Calculated properties

* Pu3Pb (space group Pm-3m): r2SCAN magnetic moment 4.5 μB/atom
* Gd₂InSbO₇ (space group Imma, No. 74): r2SCAN magnetic moment 0.0 μB/atom